Calculated properties

crystal & case & method & remark & d(Cl–Ge_surf) [angstrom] & H···acceptor distance of the hydrogen bond accepted from O [angstrom] & vertical position with respect to the top non-H surface atom prior to adsorption [angstrom] \\
\hline
Ge(100)-(2×1) with one OH and one H coadsorbed on each dimer in a non-alternating arrangement along the row & Cl atom (bonded to Ge of the surface; accepting an H bond from O) of reacted HfCl4 (split into Cl3HHfO (with OH from the slab, on O) and Cl (on Ge)), coverage 0.78 × 10¹⁴ cm⁻² & r2SCAN+rVV10 & other products may be lower & 2.21 & 2.26 & 0.4 \\